Calculated properties

SrTiO3(001) (tetragonal phase, SrO termination, no adsorbates), etch step *OH + *OH → *O + H2O(g) (H2O forming from OH and a neighbouring OH; once the site has reacted with 2 HBr), 1.21 nm² cell; RPBE//r2SCAN+rVV10 (remark: not checked against measurements; the initial surface may have a lower form); reaction energy (to the separated products): 0.93 eV
CCHCH2CO* + O* → CCHCHCO* + OH* step on the (0001) surface of Ru; optB88-vdW//rev-vdW-DF2 (remark: not checked against measurements); reaction energy (each species adsorbed separately): 0.35 eV
amorphous Si3N4 with 4.3×10¹⁴ cm⁻² NH2 and 4.3×10¹⁴ cm⁻² NH, reaction RuCpEt(CO)2 → Ru(C5H5)Et(CO)* + CO (RuCpEt(CO)2 = dicarbonyl(cyclopentadienyl)(ethyl)ruthenium) at a full inhibitor layer of acetic acid (bound by AcOH + NH2* → C2H3O2* + NH3; 4.3 per nm²), 1.16 nm² cell; HSE06-D3(BJ)//r2SCAN+rVV10 (remark: not checked against measurements; its edge-sharing tetrahedra may be unusually reactive; one patch of a glass that a learned potential made; the slab has a lower form); reaction energy (from the separated reactants to the adsorbed products): 2.22 eV; reaction energy (from the separated reactants to the separated products): 2.26 eV
amorphous WO3 with 4.1 OH per nm² (a model of tungsten's native oxide), reaction O-H* + Ru(acac)2(CO)2 → O-Ru(acac)(CO)2* + Hacac (Ru(acac)2(CO)2 = bis(acetylacetonato)dicarbonylruthenium), 1.46 nm² cell; rev-vdW-DF2//r2SCAN+rVV10 (remark: not checked against measurements; one patch of a glass that a learned potential made); reaction energy (from the separated reactants to the adsorbed products): -0.66 eV; reaction energy (from the separated reactants to the separated products): 0.05 eV; desorption energy of the gaseous product: 0.71 eV